Calculations on a surface Ir atom (bonded to 9 Ir, and to Al of the adsorbate; 1.2 Å below the adsorbate-free surface's top heavy atom) beside reacted AlHMe2 (split into CH3Al (on Ir and O), H (on Ir) and CH3 (on O)) on (2×2)-O_fcc/Ir(111) at θ_O = 0.25 (coverage 0.98 per nm²) with r2SCAN ΔSCF on r2SCAN+rVV10 geometries (remark: its lab check passed, but had no case like this; other products may be lower) yield a core-level Ir 4f7/2 binding energy (from the Fermi level, calibrated to one measured line) of 60.41 eV, a core-level Ir 4f7/2 binding-energy shift (relative to the substrate's own line) of -0.40 eV, an initial-state part of the Ir 4f7/2 shift (relative to the substrate's own line) of -0.50 eV and a final-state (screening) part of the Ir 4f7/2 shift (relative to the substrate's own line) of 0.10 eV.